Calculated properties

Task: estimate the DFT-r2SCAN result for the (010) face of YLuCl6 (Fdd2).
Answer: CO adsorption energy with the functional used in this calculation -0.55 eV